DFT results

According to DFT-HSE06, PbBrF (space group C2/m) has a calculated lowest direct bandgap of 4.15 eV.

At the DFT-r2SCAN level, OsLiO₃ (space group R3̄) shows a calculated lowest direct bandgap of 1.41 eV.

According to DFT-HSE06, NaBa₂NbO₆ (space group Amm2) has a calculated lowest direct bandgap of 2.54 eV.

At the DFT-HSE06 level, Mg₃SiS₄Br₂ (space group I4₁/amd) shows a calculated lowest direct bandgap of 1.38 eV.

At the DFT-HSE06 level, AgAsO3 (space group C2/m) shows a calculated lowest direct bandgap of 2.40 eV.

According to DFT-HSE06, SrZnNF (space group P4/nmm) has a calculated lowest direct bandgap of 2.51 eV.

According to r2SCAN+U, Co₃Li₂O₅ (space group P1̄) has a calculated lowest direct bandgap of 1.81 eV.

According to r2SCAN+U+rVV10, Ni₂AcLaO₅ (space group P4/mmm) has a calculated lowest direct bandgap of 1.78 eV.

According to r2SCAN+U, SnLi₂O₃ (space group C2/m) has a calculated lowest direct bandgap of 4.24 eV.

At the DFT-HSE06 level, TaCuTl₂Se₄ (space group Fddd) shows a calculated lowest direct bandgap of 2.41 eV.

According to DFT-HSE06, AlInN₂ (space group Cm) has a calculated lowest direct bandgap of 2.70 eV. Experimentally, Al0.5In0.5N (alloy, wurtzite, P63mc) has an optical gap of 2.56 eV (film, sputtered on sapphire, degenerate n-type 10^20-10^21 cm-3, Burstein-Moss shifted).

At the DFT-HSE06 level, YLi₅NaSb₃ (space group P6₃mc) shows a calculated lowest direct bandgap of 1.37 eV, a calculated E_g (with SOC) of 0.53 eV, a volumetric mass density of 3.88 g/cc and an energy above the convex hull of competing phases of 55 meV atom⁻¹.